| Crystal | Space group | Case | Functional | Remark | Result |
|---|---|---|---|---|---|
| rutile TiO2 | P42/mnm | Re on Ti's site | r2SCAN | the spin is unsure | local moment on the Re atom (charge +1, in its PAW sphere) 1.52 μB; local moment on the Re atom (charge 0, in its PAW sphere) 2.23 μB; local moment on the Re atom (charge -1, in its PAW sphere) 1.59 μB |
| antipolar orthorhombic (Pbca) ZrO2 with Mg on 6.25% of the cation sites and compensating vacancies on 3.12% of the O sites | - | clamped to the polar phase's (111) plane at +2% biaxial strain, in its own lowest orientation, one quasi-random Zr30Mg2O62 cell | r²SCAN+rVV10 | - | volume per cation site 34.55 Å³; mean in-plane stress (positive if tensile) 7.2 GPa |
| adsorbed NH₃ reacting with adsorbed O to give adsorbed NH₂ plus adsorbed OH on the ZrSi₂(021) surface (axes c < a < b) terminated by Si | - | - | rev-vdW-DF2 | - | N-H distance in the transition state (breaking bond) 1.36 Å; H-O distance in the transition state (forming bond) 1.22 Å; magnitude of the transition state's imaginary frequency (rigid slab) 1027 cm-1; net Bader charge on the adsorbate in the transition state -1.50 e; zero-point correction to the forward barrier -0.13 eV |
| scandium-doped HfO₂, antipolar orthorhombic phase (Pbca), 6.25% of cation sites doped, 1.56% of oxygen sites vacant as compensation | - | in-plane cell vectors of the polar phase's (001) plane scaled by +2% biaxial strain, own orientation of lowest energy, one special quasi-random Hf₃₀Sc₂O₆₃ cell | LDA | not checked against measurements | theoretical band gap (counting any defect levels) 3.56 eV |
| (101)-oriented alpha-cristobalite SiO₂ with 4.9 Q3 Si-OH surface sites per nm² | - | band of the torsion of OH bonded to Si (mixed with the antisymmetric Si-O stretch of O bonded to two Si; one mode per cell) at the reacting site after the step O-H* + SiMe3(NC4H8) → O-SiMe2(NC4H8)* + CH4, cell area 1.6 nm² | r²SCAN+rVV10 | the product may have lower forms | share of the named motion in the band 32 % |
| N₅Ta₄ | I4/m | fluorine hopping between interstitial positions, along the migration path, F displaces a host N atom and occupies its site | PBEsol on rescaled r²SCAN geometries | not checked against measurements; the barrier for three-dimensional diffusion is at rougher settings; one hop wasn't confirmed by a DFT saddle, so a barrier may be higher | migration barrier for diffusion in three dimensions (without zero-point energy) 3.93 eV; migration barrier for diffusion in three dimensions (with zero-point energy from r2SCAN) 3.93 eV |
| the reaction HCOOH* → COOH* + H* on Rh(211) precovered with 1.7 (EtCp) per nm² | - | 1.78 nm² cell | rev-vdW-DF2 | this method missed its lab check on clean surfaces' barriers; the clean surface's cell may differ in width | energy of the transition state less that on the clean surface, both relative to the gas 0.01 eV |
| monoclinic (P21/c) ZrO2 with Sc on 12.5% of the cation sites and compensating vacancies on 3.12% of the O sites | - | clamped to the polar phase's (001) plane at -2% biaxial strain, in its own lowest orientation, one quasi-random Zr28Sc4O62 cell | HSE06 on r²SCAN+rVV10 geometries | not checked against measurements; the polar phase is strongly distorted | energy relative to the polar Pca21 film -32.4 meV per formula unit |
| amorphous-phase GeSe | - | reaction Ge-Ge + NH3 → Ge-NH2 + H-Ge of one molecule with one Ge-Ge bond, at one 2.5 Å bond picked for a low transition state, with the attacked Ge bonded to 4 Ge, and the leaving Ge to 3 Se and 1 Ge at angles of 92°, 93° and 148° to the bond | r²SCAN+rVV10 | a learned potential made the glass; a higher saddle may lie on the way | zero-point correction to the transition-state energy (relative to the free gas and the empty glass) -0.05 eV |
| the reaction HCOOH* → COOH* + H* on Mo(110) precovered with 1.7 C6H6 per nm² | - | 1.75 nm² cell | rev-vdW-DF2 | this method missed its lab check on clean surfaces' barriers; the barrier may be too high, as the path starts above the reactants' lowest state; any barrier to entering the layer is left out | energy of the transition state relative to the gas-phase reactant -1.34 eV |
| indium phosphide | - | sulfur on the phosphorus site paired with a phosphorus monovacancy (SP–VP), charge +1, spin 1/2, about C1 symmetry, nucleus: In with 3 P at 2.56 to 2.60 Å and 1 In at 3.22 Å, with the most spin | DD-PBE0 on HSE06 geometries | this charge is never the stable one | net spin on the atom (in its Voronoi cell) 0.253 electrons |
| Si_Al-H complex near the a-Al₂O₃/a-InGaZnO₄ interface | - | 0.9 Å from interface 1 on the amorphous Al₂O₃ side | HSE06 | one site in one model; one charge is only metastable; the passivant doesn't stay bonded at the defect; this method missed its lab check | transition level above valence band of amorphous InGaZnO4 (+2/+1) 5.88 eV; transition level above valence band of amorphous InGaZnO4 (+2/0) 3.68 eV |
| a-InZnO (In:Zn = 5:1) | - | O atom (bonded to 2 In and 2 Zn; 2.91 Å from the defect) at an O vacancy holding two H (charge +2; as one H on metal and a hydroxyl; the missing O was bonded to 3 In; nearest metals In at 2.0 Å, In at 2.1 Å, In at 2.3 Å, Zn at 3.4 Å and In at 3.6 Å) | r2SCAN | not checked against measurements; a learned potential made the glass; without the cell's charged background, about 0.2 eV higher per unit of positive charge; with the core hole its sign may differ | initial-state O 1s binding-energy shift (relative to its element's mean in the defect-free film) 0.13 eV; initial-state O 1s binding-energy shift (relative to the same atom without the defect) 0.38 eV |
| Si0.5Ge0.5(100), with OH on each dimer's Si and H on its Ge, on alternate sides of the row | - | band of the Ge-H stretch of GeH bonded to three Si (one mode per cell) at the reacting site before the step O-H* + SiMe3(NMe2) → O-SiMe3* + HNMe2, 1.2 nm² cell | PBEsol | not checked against measurements; one random arrangement of the alloy; rough, from few k-points | infrared intensity (per cell, summed over both in-plane directions) 80 km/mol |
| charge-compensated Sr-doped tetragonal Hf₀.₇₅Zr₀.₂₅O₂ (P42/nmc) with Sr on 3.12% of cation sites and vacancies on 1.56% of O sites | - | unstressed, disorder represented by a single Hf₂₃Zr₈SrO₆₃ quasirandom cell | PBEsol | the same calculation in r2SCAN+rVV10 missed its lab check; the tetragonal cell is distorted, and is tetragonal only on average | energy relative to the polar Pca21 phase 29.6 meV per formula unit |
| 4H-SiC (P63mc) with O on 1.56% of the Si sites (7.6×10²⁰ cm⁻³) | - | periodic array of neutral dopants, site beside 4 C (hexagonal), at the undoped r2SCAN lattice, site symmetry m, no spin-orbit coupling | LAK on r²SCAN geometries | not checked against measurements; another form is close in energy, and other methods may prefer it | shift on doping of the lowest level into which the valence band edge splits (majority spin) -0.039 eV; spectral weight of the lowest level into which the valence band edge splits (majority spin) 19 %; shift on doping of the second-lowest level into which the valence band edge splits (majority spin) 0.016 eV; spectral weight of the second-lowest level into which the valence band edge splits (majority spin) 27 %; shift on doping of the third-lowest level into which the valence band edge splits (majority spin) 0.074 eV; spectral weight of the third-lowest level into which the valence band edge splits (majority spin) 43 % |